Calculated properties

adsorbed NH2 on the Mo–Si-terminated t-MoSi2(110) surface (t = tetragonal) / rev-vdW-DF2 / total net Bader charge summed over the adsorbate atoms: -0.70 e / ΔΦ (after minus before adsorption) at one adsorbate per 1.25 nm²: -0.30 eV / highest harmonic vibrational frequency of the adsorbate: 3399 cm⁻¹
single tungsten adatom on a bare MgO(100) surface / r2SCAN+rVV10 / shortest distance to an O atom at the most stable adsorption site: 2.01 angstrom / adatom height at the lowest-energy site, relative to the outermost atom of the clean surface: 2.15 angstrom / Bader charge q in the most favorable site: -0.14 e / absolute Hirshfeld spin moment of the adatom at its most stable site: 3.69 Bohr magnetons
ceria (CeO2) (#225), Ta interstitial defect (Ta_{i}) / r2SCAN with HSE06 band edges (remark: a lower state may be missing; spin-orbit coupling matters here, and is left out; less sure for a partly filled d or f shell; r2SCAN misplaces the host's 4f levels; an unsure finite-size correction; the host's gap may be too narrow) / transition level ε(+5/+3) measured from the VBM: 2.02 eV / transition level ε(+5/+3) measured down from the CBM: 1.61 eV
2H-MoSe2, Ge on the Se site (Ge_{Se}) / r2SCAN+rVV10 / number of unpaired electrons (q = 0): 0.0 / number of unpaired electrons (q = -1): 1 / number of unpaired electrons (q = -2): 0.0 / Ge local moment for q = -1 (PAW sphere): 0.25 Bohr magnetons
a single Ru adatom on Cu(100) with Mo in a quarter of its top layer / RPBE (remark: the same calculation in r2SCAN+rVV10 missed its lab check on metal adatoms; the added element's arrangement is assumed) / energy of adsorption from the free atom (negative for stable adsorption): -5.013 eV
the gas-phase reaction MoOCl4 → MoCl4 + O / ωB97M(2)//PBE0-D3(BJ) (remark: not checked against measurements) / reaction enthalpy for bond cleavage at 298 K: 483.5 kJ mol⁻¹
amorphous In-Ga-Zn oxide (In:Ga:Zn = 3:1:2), O atom (bonded to 2 In and 2 Zn; 3.64 Å from the defect) at an O vacancy (charge 0; the missing O was bonded to 4 In; nearest metals In at 1.7 Å, In at 2.1 Å, In at 2.2 Å, In at 2.4 Å and Ga at 3.4 Å) / r²SCAN (remark: not checked against measurements; a learned potential made the glass; includes a lasting rearrangement of the glass; with the core hole its sign may differ) / O 1s XPS binding energy shift (initial-state approximation) referenced to the mean of all O sites in the defect-free film: 0.06 eV / ΔEB(O 1s, initial state) with respect to the same site in the defect-free cell: -0.15 eV
reaction Ru(CH2CHCH2)2(cod)(g) + 28 H2O(g) → Ru(s) + 14 CO2(g) + 39 H2(g), cod: 1,5-cyclooctadiene / ωB97M(2) with measured sublimation enthalpies (remark: the same calculation in ωB97M-V missed its lab check) / ΔH(298 K) of reaction: 11.12 eV
beta-Si3N4, O-vacancy pair (O_{i}–V_{Si}), lowest formation energy configuration for each q / HSE (remark: the supercell may bias an open shell's anisotropy; not checked against measurements) / variation in defect formation energy with Fermi level at the top of the valence band, charge state -3, isotropic volume change of -1.5%: 179 meV / variation in defect formation energy with Fermi level at the top of the valence band, charge state -3, isotropic volume change of +1.5%: -205 meV / ΔE_form (-2% biaxial strain, (001) plane, q = -3, EF at VBM): 150 meV / ΔE_form (+2% biaxial strain, (001) plane, q = -3, EF at VBM): -389 meV / strain-induced shift in formation energy for the lowest-energy defect orientation, uniaxial stress along [100], -1% strain, q = -3, EF = E_VBM: -16 meV / strain-induced shift in formation energy for the lowest-energy defect orientation, uniaxial stress along [100], +1% strain, q = -3, EF = E_VBM: -91 meV
gas-phase protolysis Mo(CH2CHCH2)Cp(CO)2 + HCl → MoCpCl(CO)2 + CH3CHCH2 / PW6B95-D3(BJ)//ωB97X-D3(BJ) (remark: the same calculation in ωB97M-V missed its lab check on activation energies) / relative enthalpy ΔH of the singlet TS in step 2 of 2 at 298 K (separated reactants as zero): 86.7 kJ mol⁻¹
OH-terminated amorphous SiO2 (4.1 OH nm⁻²), C atom (in C5H15N2Si; bonded to 3 H and N; one of 4 alike) of the adsorbed product of the step O-H* + SiMe2(NMe2)2 → O-SiMe(NMe2)2* + CH4, surface coverage 0.69 nm⁻² / PBEsol ΔSCF on r2SCAN+rVV10 geometries (remark: not checked against measurements; one small patch, and a learned potential made the glass; the surface is metastable, as it has a lower form; the product may have lower forms) / C 1s core-level shift with respect to C bound to 3 H and N in gaseous bis(dimethylamino)dimethylsilane: -0.11 eV
gaseous HfCl2(OH), name: dichloro(hydroxo)hafnium / ωB97X-D3(BJ) / Hirshfeld partial charge on hafnium: 0.62 e / Hirshfeld charge on each Cl atom: -0.22 e / net Hirshfeld charge of the hydroxide ligand: -0.17 e / Hirshfeld spin population on the Hf atom: 0.95 / Hirshfeld spin population on each Cl atom: 0.02 / integrated spin density on the OH ligand (Hirshfeld partitioning): 0.01